Simulation summary

formula & theory & fractional contribution of intermode tunnelling to κ_ph at T = 300 K from the phonon Boltzmann equation in r2SCAN [%] & κ_L,max/κ_L,min at 300 K (r2SCAN, BTE) & lattice thermal conductivity along the least conductive direction at 300 K (BTE, r2SCAN) [W m⁻¹ K⁻¹] & average phonon linewidth-to-frequency ratio at 300 K from the Boltzmann transport equation with r2SCAN [%] & Tr(κ_L)/3 at 300 K from DFT (r2SCAN) and the Boltzmann transport equation [W m⁻¹ K⁻¹] & average lattice thermal conductivity at 300 K for a grain size of 20 nm (r2SCAN+rVV10) [W m⁻¹ K⁻¹] \\
\hline
chalcopyrite LiGaTe₂ & Boltzmann equation in r2SCAN+rVV10 & 1.41 & 1.36 & 5.30 & 1.00 & 5.93 & 1.52 \\